First-principles data

crystal & system & functional & remark & BDE(0 K) [eV] \\
\hline
the gas-phase dissociation Ru(allyl)(cod) → Ru(cod) + allyl & cod: 1,5-cyclooctadiene & r2SCAN-D4//ωB97X-D3(BJ) & not checked against measurements & 2.74 \\
homolytic cleavage of the Mg–I bond in gaseous MgI & - & r2SCAN-D4//ωB97X-D3(BJ) & not checked against measurements & 2.23 \\
GeCl$_2$(NH$_2$) → GeCl$_2$ + NH$_2$ (gas phase) & - & ωB97M-V//ωB97X-D3(BJ) & not checked against measurements & 1.57 \\
gas-phase dissociation InMe2(CH2tBu) → InMe2 + CH2tBu & - & r2SCAN-D4//ωB97X-D3(BJ) & not checked against measurements & 2.31 \\
the gas-phase dissociation GaCl(OMe) → Ga(OMe) + Cl & - & B2GP-PLYP-D3(BJ)//ωB97X-D3(BJ) & not checked against measurements & 2.12 \\
the gas-phase dissociation TaCl2Br2 → TaClBr2 + Cl & - & PBE0-D3(BJ)//ωB97X-D3(BJ) & not checked against measurements; a ground state's spin is unsure & 4.46 \\
gas-phase dissociation Al(OEt) → Al + OEt & - & ωB97M-V//ωB97X-D3(BJ) & not checked against measurements; a structure keeps a stray imaginary mode & 5.04 \\
gas-phase dissociation c-C4H2F4 → C4H2F3 (SMILES F[C]1C=CC1(F)F) + F & parent molecule: 3,3,4,4-tetrafluorocyclobutene & PBE0-D3(BJ)//ωB97X-D3(BJ) & not checked against measurements & 4.70 \\
the gas-phase dissociation SnCl2(OMe2) → SnCl(OMe2) + Cl & - & B2GP-PLYP-D3(BJ)//ωB97X-D3(BJ) & not checked against measurements & 4.10 \\
gas-phase dissociation RhCp(CO)(PF3) → RhCp(PF3) + CO & - & ωB97M-V//ωB97X-D3(BJ) & not checked against measurements; far from the other functionals; a ground state's spin is unsure & 2.21 \\
the gas-phase dissociation CH2FCN → CH2F + CN & parent molecule: fluoroacetonitrile & PBE0-D3(BJ)//ωB97X-D3(BJ) & not checked against measurements & 5.05 \\
gas-phase bond fission of Ru(O)H$_2$ yielding RuH$_2$ + O & - & CCSD(T)//ωB97X-D3(BJ) & not checked against measurements; some of this molecule's thresholds have a large triples correction & 5.14 \\